DFT results

rev-vdW-DF2 on r2SCAN+rVV10 geometries predicts that one Cr atom on a free-standing octahedral (1T) PtS₂ monolayer missing one S atom from its upper face (remark: the same calculation in r2SCAN+rVV10 missed its lab check) has a penetration transition-state energy vs. free atom of -1.40 eV and a transition-state energy for passing through the sheet, relative to an adatom on the pristine sheet of 0.47 eV. r2SCAN-D4/SMD//B3LYP-D4 gives the reaction of the HF₂⁻ anion with Si(GeH₃)(OH)₂–GeH₃ (model compound for SiGe) that cleaves the Si–Ge linkage in water (3 further explicit waters, etchant at 1 mol/L, associative path) (remark: this method missed its lab check; the change with temperature is unreliable; ωB97M-V's barriers for Ge and SiGe are far above those from measured etch rates) a log10 of the Eyring rate constant per bond (s⁻¹) at 80 °C and 1 M etchant of 4.2. ωB97M-V//ωB97X-D3(BJ) predicts that the gas-phase dissociation C6H5Br⁻ → C6H4Br (SMILES Brc1[c]cccc1) + H⁻ (parent molecule: bromobenzene) (remark: not checked against measurements) has an energy change on dissociation at 0 K of 4.16 eV. r2SCAN+rVV10 predicts that wurtzite AlN alloyed with Zn and Ti at 8.33% and 8.33% of the cation sites, respectively ((0001) film at -3% biaxial strain, one quasi-random Al40Zn4Ti4N48 cell) has a mean in-plane Born effective charge of Al (plane normal to c) of 2.59 e, a mean c-axis Born effective charge of Al of 2.72 e, a mean in-plane Born effective charge of Zn (plane normal to c) of 1.68 e, a mean c-axis Born effective charge of Zn of 2.02 e, a mean in-plane Born effective charge of Ti (plane normal to c) of 3.43 e and a mean c-axis Born effective charge of Ti of 3.97 e.